When a neutral Ga-on-Al antisite (site 2 of 3) in ScGa4Al3N8 (Cm) (32-atom cell) is calculated with GW (G0W0 from r2SCAN), the computed widest gap near the Fermi level is 4.085 eV and the computed gap between filled and empty levels is 4.085 eV.
When the neutral point defect Mg_Cd in CdMg3CsAs3 (Pmm2, orthorhombic) (32-atom cell) is calculated with PBEsol+D3, the computed widest gap near the Fermi level is 1.174 eV and the computed gap between filled and empty levels is 1.174 eV.
We ran DFT-LDA on P substituting for S in LiHg2TlS4 (I-42m) (1 in 16) and found that its computed widest gap near the Fermi level is 0.343 eV and its computed gap between filled and empty levels is 0.000 eV.
We ran HSE06 hybrid DFT on Ga2In3N5 (Imm2, orthorhombic) and found that its computed widest gap near the Fermi level is 1.171 eV and its computed gap between filled and empty levels is 1.171 eV.